| crystal | case | functional | remark | result |
|---|---|---|---|---|
| freestanding (111)-oriented Hf<sub>0.5</sub>Zr<sub>0.5</sub>O<sub>2</sub> thin film 5 cation layers thick, cut from the ferroelectric orthorhombic Pca2_1 phase | spontaneous polarization along c, Hf/Zr/Hf/Zr plane sequence, 3 H<sub>2</sub>O/45 Å² adsorbed on each face, 1 H⁺/45 Å² shifted from the + face to the − face | one-shot HSE06 on r2SCAN+rVV10 orbitals and geometries | this method missed its lab check; sensitive to the arrangement of H; the k-mesh can miss a band edge | ionisation energy (from the bulk band edge, polarization's positive face) 7.83 eV; ionisation energy (from the bulk band edge, polarization's negative face) 6.83 eV |
| isolated slab with 6 metal-atom layers built from bulk non-polar Pbcn HfO<sub>2</sub> in the (100) orientation | hkl in the 4.9 × 5.7 × 5.2 Å cell setting, 2 H<sub>2</sub>O/30 Å² adsorbed on each face | HSE06 on r2SCAN+rVV10 geometries | this method missed its lab check; sensitive to the arrangement of H; the k-mesh can miss a band edge | ionisation energy (from the bulk band edge, mean of both faces) 8.33 eV |
| T-phase (P42/nmc) ZrO<sub>2</sub> (110) film with 4 layers of metal ions and vacuum on both sides | hkl in the 3.6 × 3.6 × 5.2 Å cell setting, 2 H<sub>2</sub>O/26 Å² adsorbed on each face | one-shot HSE06 on r2SCAN+rVV10 orbitals and geometries | this method missed its lab check; sensitive to the arrangement of H; the k-mesh can miss a band edge | ionisation energy (from the bulk band edge, mean of both faces) 6.70 eV |